Compound & Space group & Case & Functional & Result \\
\hline
SrNi2Al9 & P6/mmm & (10-11) surface, no spin & r2SCAN & work function 3.7 eV \\
Ge3 Ni2 O8 & C2/m & (001) slab & r²SCAN+U & ionization energy 6.8 eV \\